α-quartz silica, germanium incorporated on the silicon sublattice (Ge_Si), charge state 0 by r²SCAN → mean Bader charge on 4 O atoms at 1.7 Å from the defect centre -1.46 e, mean Bader charge on 4 Si atoms at 3.1 Å from the defect centre 3.25 e, mean Bader charge on 4 O atoms at 3.5 Å from the defect centre -1.63 e, mean Bader charge on 2 O atoms at 3.6 Å from the defect centre -1.63 e, Q_O (Bader, single atom at r = 4.0 Å from the defect centre) -1.63 e, Q_Si (Bader, single atom at r = 4.9 Å from the defect centre) 3.26 e
alpha-alumina, copper interstitial defect (Cuᵢ), charge +1, atom: O with 4 Al at 1.88 to 2.05 Å and 1 Cu at 2.06 Å, 2.1 Å from the defect by r²SCAN → O Bader charge q (ground state) -1.64 e, O Bader charge variation ΔQ with respect to the perfect lattice 0.04 e
monoclinic hafnium oxide (P2₁/c), rhodium interstitial defect (Rhᵢ), charge state +3 by r²SCAN → mean Bader charge on 4 O atoms at 2.0 Å from the defect centre -1.19 e, mean Bader charge on 2 O atoms at 2.2 Å from the defect centre -1.24 e, mean Bader charge on 2 Hf atoms at 2.6 Å from the defect centre 2.58 e, mean Bader charge on 2 Hf atoms at 3.0 Å from the defect centre 2.65 e, mean Bader charge on 2 O atoms at 3.1 Å from the defect centre -1.35 e, mean Bader charge on 2 Hf atoms at 3.3 Å from the defect centre 2.65 e